{"formula": "β-Si3N4(0001) with 6.0 × 10¹⁴ NH2/cm² and 6.0 × 10¹⁴ NH/cm²", "case": "etch step (*N)2(*NH)SiF + HF(g) + H2O(g) → (*N)2SiF2···*NH2 + H2O(g) (HF adding across the Si-N back bond (to *NH), with H2O as the proton's relay; biaxially strained by +4%), 1.62 nm² slab model", "xc": "r2SCAN+rVV10", "length of the new Si-F bond in the product [Å]": 1.69, "length of the new N-H bond in the product [Å]": 1.04}
{"formula": "Si(100)-(2×1), with one F on each dimer atom", "case": "etch step (*Ge)(*Si)SiF2 + F(g) → (*Si)SiF3 + *Ge• (F• breaking the Si-Ge back bond, from the Si side; once the site has reacted with 1 F2; Ge in place of one of the site's Si neighbours), 1.18 nm² cell", "xc": "r2SCAN+rVV10", "remark": "the path was followed in a higher electronic state", "length of the new Si-F bond in the product [Å]": 1.58}
{"formula": "hydroxylated α-cristobalite SiO2(101) (4.9 OH/nm², single silanols)", "case": "etch step (*O)3Si(CF3) + HF(g) → (*O)3SiF + CHF3(g) (HF replacing CF3), 1.63 nm² slab model", "xc": "r2SCAN+rVV10", "length of the new Si-F bond in the product [Å]": 1.58}
{"formula": "H/Si0.5Ge0.5(100)-(2×1) at a coverage of one H on each dimer atom", "case": "etch step (*Ge)(*GeH)(*Si)SiF + HF(g) + H2O(g) → (*Ge)(*GeH)SiF2 + *SiH + H2O(g) (HF breaking the Si-Si back bond, with H2O as the proton's relay), silicon atom with starting bonds of 1.61 Å to fluorine, 2.36 Å to silicon and 2.40 and 2.46 Å to germanium, losing the 2.36 Å bond, 1.22 nm² simulation cell", "xc": "r2SCAN+rVV10", "remark": "one random arrangement of the alloy", "length of the new Si-F bond in the product [Å]": 1.60, "length of the new Si-H bond in the product [Å]": 1.49}